Simulation summary

InP (F-43m) with Si replacing 3.7% of the In atoms (7.3×10²⁰ cm⁻³), periodically arranged neutral impurities, cell dimensions from r2SCAN+rVV10 for the undoped crystal, no spin-orbit interaction
functional: r2SCAN meta-GGA
remark: not checked against measurements; the band is ill-defined at some k-points
band velocity relative to the undoped band's (corrected for the array's band folding, at the Fermi surface): 1.06
spectral weight kept by the unfolded band (at the Fermi surface): 81 %
share of the band on Si (at the Fermi surface): 7.4 %
share of the band on the replaced atom before doping (at the Fermi surface): 2.3 %

gaseous C2H2, name: acetylene
functional: ωB97X-D3(BJ)
Hirshfeld charge on each CH group: 0.00 e

elementary step SiH3OC(CH3)(CHC(CH3)(O))* → SiH2OC(CH3)(CHC(CH3)(O))* + H* over the Mo(110) slab
functional: RPBE//rev-vdW-DF2
remark: a lower, chelated state may have been missed; it probably has a faster way to split
activation barrier from the adsorbed reactant: 0.05 eV

unpassivated clean AlN(10-10) surface, reaction Ge (adatom) + Al (top layer) → Ge (top layer) + Al (adatom) (incorporation of an adatom), 1.23 nm² supercell
functional: r2SCAN+rVV10
remark: not checked against measurements
incorporation energy (negative if favourable): 1.31 eV